DFT results

Task: estimate the transition-state theory on ωB97M-V//r²SCAN+rVV10 result for H2O adsorbed on a full inhibitor layer of iodoethane (bound by EtI → C2H5* + I*; 1.7 per nm²) on amorphous HfO2 with 6.7 OH per nm² (1.19 nm² cell) (remark: r2SCAN+rVV10 missed its lab check on layers' densities and losses; one patch of a glass that a learned potential made).
Answer: Arrhenius activation energy for molecular desorption (250 °C) 0.70 eV, lg(k_des/s⁻¹), molecular desorption, T = 150 °C 7.8, lg(k_des/s⁻¹), molecular desorption, T = 250 °C 9.4, lg(k_des/s⁻¹), molecular desorption, T = 350 °C 10.5 and lg(k_des/s⁻¹), molecular desorption, T = 450 °C 11.2

Task: estimate the r²SCAN+rVV10 result for the reaction Mo(cht)(CO)3 → Mo(cht)(CO)2* + CO* (and then CO leaves to the gas; Mo(cht)(CO)3 = tricarbonyl(cycloheptatriene)molybdenum) at a full inhibitor layer of ethanol (bound by EtOH → C2H5O* + ½ H2; 6.7 per nm²) on bare TiN(100) (1.78 nm² cell) (remark: not checked against measurements; a higher saddle may lie on the way; from a constrained structure, not a true saddle; its electronic state is in doubt).
Answer: activation barrier from the adsorbed state 2.31 eV

Task: estimate the transition-state theory on ωB97M-V//r²SCAN+rVV10 result for (tert-butylimido)tris(dimethylamido)tantalum adsorbed on a full inhibitor layer of (dimethylamino)trimethylsilane (bound by SiMe3(NMe2) + H* → SiC3H9* + C2H7N; 2.8 per nm²), less one molecule per cell, on amorphous SiO2 with 4.1 OH per 100 Å² of surface (1.45 nm² cell) (remark: not checked against measurements; one patch of a glass that a learned potential made; the slab has a lower form; with estimated vibrations).
Answer: lg(k_des/s⁻¹), molecular desorption, T = 150 °C 10.7 and lg(k_des/s⁻¹), molecular desorption, T = 250 °C 12.5